Simulation summary

We ran PBE+U on rutile VO₂ in P4₂/mnm, #136 (at p = 3 GPa) (remark: doubtful: it includes the strain energy of another functional's geometry) and found that its enthalpy difference ΔH vs. the anatase polymorph is 0.690 meV atom⁻¹.